HSE06 on r2SCAN+rVV10 geometries run on (111) MgO/BeO superlattice in the rock-salt structure, alternating 5 and 1 cation planes, zero stress (remark: not checked against measurements) finished: energy relative to 0.833 rock-salt MgO + 0.167 wurtzite BeO = 147.5 meV per formula unit
HSE06 on r2SCAN geometries run on a-InGaZnO₄ model prepared by cooling at 270 K/ps, hydroxyl's O at interstitial H (charge +1) (remark: such values missed their lab check; a learned potential made the glass; some sites include a lasting rearrangement of the glass) finished: size of the quadrupole coupling C_Q of ¹⁷O (mean over 32 sites) = 5.61 MHz, size of the quadrupole coupling C_Q of ¹⁷O (lowest of 32 sites) = 2.80 MHz, size of the quadrupole coupling C_Q of ¹⁷O (highest of 32 sites) = 7.21 MHz, scatter (1σ) of the size of the quadrupole coupling C_Q of ¹⁷O (over 32 sites) = 0.97 MHz, size of the quadrupole coupling C_Q of ¹⁷O (mean over the 6 sites where it's bonded to 2 In and 1 Zn) = 5.40 MHz, size of the quadrupole coupling C_Q of ¹⁷O (mean over the 4 sites where it's bonded to 1 In and 1 Ga) = 6.38 MHz
PBEsol run on Si solute at a Σ17 [001](410) symmetric tilt GB in fcc Cu, Γ = 1/0.79 atoms/nm² (remark: only its sign in r2SCAN was checked against measurements) finished: Rice-Wang change in the work of separation per solute atom (negative if embrittling) (solute at its most stable site on either fracture surface) = -0.05 eV
LDA run on wz-ZnO with In and compensating vacancies on 12.5% and 6.25% of the cation lattice sites, respectively, zero pressure, one Zn₃₉In₆O₄₈ SQS, single-domain state (remark: the same calculation in r2SCAN+rVV10 missed its lab check; the gap is narrow, which makes responses unsure) finished: piezoelectric constant d33 = 16.6 pm/V, piezoelectric constant d31 = -7.0 pm/V, piezoelectric constant d15 = -12.3 pm/V, piezoelectric constant d33,f of a clamped film (along c) = 8.74 pm/V
rev-vdW-DF2 on r2SCAN+rVV10 geometries run on one Au atom adsorbed on 2% biaxially tensile-strained free-standing pristine monolayer 1H-WSe₂ (remark: the same calculation in r2SCAN+rVV10 missed its lab check) finished: binding energy (at its deepest site, against the free atom, positive if bound) = 0.87 eV, energy relative to the free atom (at the transition state for passing through) = 2.33 eV
ωB97M-V//ωB97X-D3(BJ) run on gaseous GeCl2(NC4H8), name: dichloro(pyrrolidino)germanium (remark: not checked against measurements) finished: adiabatic ionization energy = 7.19 eV
PBE0-D3(BJ)//ωB97X-D3(BJ) run on the gas-phase dissociative ionization e⁻ + SiI(OMe) → SiI + OCH3⁺ (rearranged) + 2 e⁻ (remark: not checked against measurements) finished: thermochemical threshold energy at 0 K = 11.79 eV
rev-vdW-DF2 run on F adatom on Ru(0001) already carrying 23.6 B atoms/nm², in-plane cell area 1.02 nm² (remark: the surface itself rearranges; the layer rearranges into a lower form than its reference; the search may have missed a lower arrangement of the layer) finished: net Bader charge on the adsorbate = -0.83 e, work function change on adsorption = 0.18 eV, highest harmonic wavenumber of the adsorbate = 716 cm-1
ωB97M-V/SMD//B3LYP-D4 run on oxidation of the Ge–Si bond in Ge(OSiH₃)₃-SiH₃ (a cluster model of SiGe beneath its native oxide) by HO₂⁻ in aqueous solution, reactants plus 3 explicit H2O, etchant conc. 1 M, multistep oxidative route (remark: this method missed its lab check) finished: Gibbs energy of the reactant complex relative to the separated reactants (25 °C) = 20.1 kJ/mol, Gibbs energy of the first intermediate relative to the separated reactants (adduct, 25 °C) = -14.0 kJ/mol, Gibbs energy of the second transition state relative to the separated reactants (Si-O forms and Ge-O breaks, 25 °C) = 11.9 kJ/mol, Gibbs energy of the second intermediate relative to the separated reactants (with the bond whole, 25 °C) = -3.5 kJ/mol, Gibbs energy of the third intermediate relative to the separated reactants (with the bond broken and nothing in its place, 25 °C) = -76.1 kJ/mol, Gibbs energy of the fourth transition state relative to the separated reactants (Ge-O forms and O-O breaks, 25 °C) = -24.4 kJ/mol
PBE0-D3(BJ)//ωB97X-D3(BJ) run on the gas-phase dissociation Mo(allyl)(CO)2 → Mo(allyl)(CO) + CO (remark: not checked against measurements; a ground state's spin is unsure) finished: bond dissociation energy at 0 K = 1.93 eV
scalar-relativistic r2SCAN run on pair of neutral Cd atoms in vacuum, lowest electronic state found, unrestricted calculation finished: net number of unpaired spins (0.35 Å apart) = 4, net number of unpaired spins (0.4 Å apart) = 2, net number of unpaired spins (0.45 Å apart) = 0.00, net number of unpaired spins (0.5 Å apart) = 6, net number of unpaired spins (0.7 Å apart) = 2, net number of unpaired spins (0.8 Å apart) = 2
PBEsol on r2SCAN+rVV10 geometries run on perovskite BaZrO3, (001) film at +3% biaxial strain, space group Ima2, pseudocubic axes a ≤ b (remark: not checked against measurements; its symmetry isn't settled) finished: mean Born effective charge of O along a = -2.89 e, mean Born effective charge of O along b = -2.89 e, mean Born effective charge of O along c = -3.05 e